Computed values

formula & space group & case & method & remark & result \\
\hline
dissociative ionization of gaseous Mo(CO)(NH3) to Mo(NH3)⁺ + CO + 2e⁻ by electron impact & - & - & PBE0-D3(BJ)//ωB97X-D3(BJ) & not checked against measurements & reaction threshold energy from thermochemistry at 0 K 6.92 eV \\
polar orthorhombic ZrO$_2$ (space group 29) with cation-site Gd at 6.25% and compensating O vacancies on 1.56% of the O sublattice & - & (001) film at -2% biaxial strain, one quasi-random Zr30Gd2O63 cell, uniform polarization reversal with the polar and spacer layers swapping roles & r²SCAN+rVV10 & - & mean anion displacement between the two polarization states, relative to the cations 0.539 Å; mean effective charge of an anion over its switching displacement -2.07 e \\
perovskite SrTiO$_3$ supercell of 4 formula units with 1 Ti vacancy and 2 O vacancies & - & lowest arrangement found, stress-free, space group Cm, pseudocubic axes a ≤ b ≤ c, single domain at 0 K and fixed strain & LDA & the same calculation in r2SCAN+rVV10 missed its lab check; functionals disagree on whether it's polar; the cell is polar, so this may be a frozen ferroelectric's response; omits the quantum motion that keeps real SrTiO3 non-polar & minimum eigenvalue of the total (electronic + ionic) dielectric tensor 20.7; middle eigenvalue of ε$_{static}$ 30.0; maximum principal static relative permittivity 126 \\
amorphous InGaZnO$_4$ with a low mass density of 5.24 g cm⁻³ & - & O atom (bonded to 1 In and 2 Ga; 2.79 Å from the defect) at interstitial H (charge -1; as H on metal; nearest metals Ga at 1.5 Å, Ga at 2.8 Å, Zn at 3.0 Å, Ga at 3.1 Å and Zn at 3.7 Å) & HSE06 on r²SCAN geometries & such values missed their lab check; a learned potential made the glass; usually not the lowest form at this charge; the sign means little, as η is near 1 & ¹⁷O quadrupolar coupling constant C_Q 5.02 MHz \\
AsGa & - & V$_{As}$–V$_{Ga}$ center, charge -1, spin 1/2, about Cs symmetry, nucleus: As with 4 Ga at 2.45 to 2.46 Å, 6.21 Å from the atom with the most spin, mean of 2 alike & DD-PBE0 on HSE06 geometries & this charge is never the stable one & arsenic-75 quadrupolar coupling constant C$_Q$ 7.33 MHz; Voronoi spin population of the atom 0.014 electrons \\
disordered RuO2 layer on Ru(0001), with 3.8 OH per nm² (a model of ruthenium's native oxide) & - & HfCl4 adsorbed on a full inhibitor layer of aniline (bound by aniline + OH* → C6H6N* + H2O; 3.8 per nm²), 1.57 nm² cell, gas at 10 Pa & transition-state theory on rev-vdW-DF2//r²SCAN+rVV10 & not checked against measurements; its electronic state is in doubt; one patch of a glass that a learned potential made; with estimated vibrations & log10 of the equilibrium fractional coverage by the intact molecule at 250 °C, ignoring reactions -12.0 \\
a-HfO$_2$ slab with 6.7 surface OH per nm² & - & reaction O-H* + Hf(OtBu)4 → O-Hf(OtBu)3* + tBuOH (Hf(OtBu)4 = tetrakis(tert-butoxo)hafnium) at a full inhibitor layer of butanethiol (bound by BuSH + OH* → C4H9S* + H2O; 3.3 per nm²), 1.19 nm² cell, gas at 10 Pa & transition-state theory on ωB97M-V//r²SCAN+rVV10 & not checked against measurements; a surface atom is drawn up, over an unknown barrier; an unconfirmed saddle; one patch of a glass that a learned potential made; with estimated vibrations & log10(k_−1/s⁻¹) for the reverse step at 250 °C 9.0; log10 γ (γ = reaction probability per collision) at 250 °C -13.8 \\
gaseous AlBr3(C2H4) & - & name: tribromo(ethylene)aluminium & binary-encounter-Bethe (BEB) theory on Hartree-Fock orbitals with an ωB97M-V threshold & not checked against measurements & Maxwellian electron-impact ionization rate coefficient at T$_e$ = 2 eV 4.8e-16 m³/s; Maxwellian electron-impact ionization rate coefficient at T$_e$ = 3 eV 4.3e-15 m³/s; Maxwellian electron-impact ionization rate coefficient at T$_e$ = 5 eV 2.9e-14 m³/s; Maxwellian electron-impact ionization rate coefficient at T$_e$ = 10 eV 1.4e-13 m³/s \\
the product complex of the gas-phase silylation Ti(N(CH3)2)2Cl2 + SiH4 → Ti(N(CH3)2)(SiH3)Cl2 + HN(CH3)2 & - & singlet & r²SCAN-D4//ωB97X-D3(BJ) & not checked against measurements & enthalpy minus the summed enthalpies of the isolated reactants, all at 298 K 48.1 kJ mol⁻¹ \\
elementary step Ni(CO)$_3$* → Ni(CO)$_2$* + CO* on NiAl(110) with mixed Al/Ni termination & - & - & r²SCAN+rVV10//rev-vdW-DF2 & the same calculation in rev-vdW-DF2 missed its lab check & transition-state energy relative to the adsorbed reactant 0.28 eV \\
trifluoroacetylacetone (enol) adsorbed on bare Ru(0001) & - & coverage 0.99 per nm², intact & r²SCAN+rVV10 & - & deformation energy of the surface 0.24 eV; deformation energy of the adsorbate 2.52 eV; interaction energy of the deformed adsorbate and surface -5.24 eV; ΔE$_c$,nl on adsorption (nonlocal dispersion term) -0.84 eV \\
hydrogen-terminated silicon (110) with one Si-H bond per top-layer atom & - & etch step (*Si)(*SiH)2SiH + HCl(g) → (*Si)(*SiH)SiHCl + *SiH2 (HCl breaking the Si-Si chain bond), 1.25 nm² cell & HSE06-D3(BJ)//r²SCAN+rVV10 with a CCSD(T) cluster correction & not checked against measurements & adsorption energy E$_{ads}$ before reaction (negative = exothermic) -0.13 eV; ΔE$_{rxn}$ from isolated reactants to product 0.13 eV \\
Mg-Mo co-doped wurtzite AlN with 37.5% Mg and 12.5% Mo on the cation sites & - & stress-free, one quasi-random Al24Mg18Mo6N48 cell & r²SCAN & not checked against measurements; an electronic state is unsure & lattice parameter a 3.267 Å; c-axis lattice constant 5.026 Å \\
OH-terminated α-cristobalite SiO$_2$(101) bearing 4.9 single Si–OH groups per square nanometer & - & Al atom (bonded to C, and to O of the surface) of intact adsorbed AlMe, coverage 0.61 per nm² & r²SCAN on r²SCAN+rVV10 geometries & - & Bader charge on Al in the ground state 1.04 e; Bader charge on core-ionised Al, counting the hole's positive charge 1.37 e; increase in the adsorbate's Bader electron population with the core hole (an overestimate of the charge transfer) 0.38 \\
gaseous SbCl5 & - & name: antimony pentachloride & CCSD(T)//ωB97X-D3(BJ) & not checked against measurements & vertical ionization energy 11.55 eV; IP_ad 10.44 eV; EA_v 2.21 eV; adiabatic electron affinity 3.42 eV; VDE (anion) 4.17 eV \\
magnesium–yttrium neutral-atom pair in isolation & - & lowest electronic state found, relative to the separate atoms & scalar-relativistic Hartree-Fock & not checked against measurements & energy relative to the separated atoms at R = 1.1 Å 71.43 eV; energy relative to the separated atoms at R = 1.2 Å 50.44 eV; energy relative to the separated atoms at R = 1.3 Å 35.50 eV; energy relative to the separated atoms at R = 1.4 Å 25.25 eV; energy relative to the separated atoms at R = 1.5 Å 18.28 eV; energy relative to the separated atoms at R = 1.6 Å 13.36 eV \\
(110) face of bare tantalum & - & ordered monolayer of the phosphonic acid C4H11O3P (R-PO(OH)2 → RPO3H* + ½ H2, R = butyl) & optB88-vdW on rev-vdW-DF2 geometries & not checked against measurements; a small difference, which magnifies errors; at one density or more, a proton has passed between the heads, so the equation gives their average form & energy change per molecule added on taking the packing density from 4.35 to 5.21 per nm² (negative if energy is released) -2.2 eV \\
cubic Sc2O3 & Ia-3 & Cu on Sc's site, on the 8a site with 6 O neighbours at a mean 2.12 Å & r²SCAN with HSE06 band edges & this method missed its lab check on levels & zero-phonon line (ZPL) for electron capture at q = 0 3.42 eV; lattice relaxation energy for electron capture by the 0 charge state 0.96 eV; average vibrational quantum for electron capture by a centre of charge 0 62 meV; lower-bound estimate of the Huang–Rhys parameter S for electron trapping in charge state 0 15.4; classical barrier for electron capture by multiphonon emission at a center of charge 0 1.57 eV; emission linewidth at 300 K for electron capture by the 0 charge state 0.63 eV \\
gas-phase reaction CdI → Cd + I & - & - & PBE0-D3(BJ) & - & reaction enthalpy for bond cleavage at 298 K 109.6 kJ mol⁻¹; reaction entropy ΔS$_r$ (298 K, 1 bar) 76 J/(mol K) \\
gaseous SeF4 & - & name: selenium tetrafluoride & CCSD(T)//ωB97X-D3(BJ) & not checked against measurements & vertical ionization energy 13.20 eV; IP_ad 12.46 eV; EA_v 0.44 eV; VDE (anion) 4.37 eV \\
Cl on O's site in amorphous Ga-Zn oxide (Ga:Zn = 1:5) & - & at an O site originally bonded to Ga at 1.80 Å, Ga at 1.82 Å, Zn at 1.96 Å & DD-PBE0 & a learned potential made the glass; not checked against measurements; one site in one model & incorporation energy of ½Cl$_2$ into the O vacancy (initial charge 0, final charge +1, Fermi energy at the CBM, negative if exothermic) -0.09 eV; incorporation energy of ½Cl$_2$ into the O vacancy (initial charge +2, final charge +1, Fermi energy at the CBM, negative if exothermic) -2.66 eV \\
the reaction SiHCl* → SiCl* + H* on Si-terminated TiSi(210) (axes b < c < a) & - & - & harmonic transition-state theory on rev-vdW-DF2 & this method missed its lab check on barriers & log10(k$_1$/s⁻¹), forward step, T = 200 °C 6.8; log10(k$_1$/s⁻¹), forward step, T = 300 °C 8.0; log10(k$_1$/s⁻¹), forward step, T = 400 °C 8.8; log10 of the reverse reaction rate per site in s⁻¹ at unit coverages and 300 °C 9.4 \\
sulfur adatom defect on an unsupported 2H-WS$_2$ monolayer with 4% in-plane biaxial tensile strain & - & - & HSE06 & not checked against measurements & binding energy of the free neutral atom to the sheet (positive if bound) 1.59 eV \\
the reaction NH2* + O* → NH* + OH* on Ni(111) & - & - & r²SCAN+rVV10//rev-vdW-DF2 & not checked against measurements & energy change of the surface reaction, each species adsorbed on its own -0.28 eV \\